1. TiIr₂Zn (space group P4/mmm, tetragonal): DFT-PBEsol V/N 13.9 Å³ per atom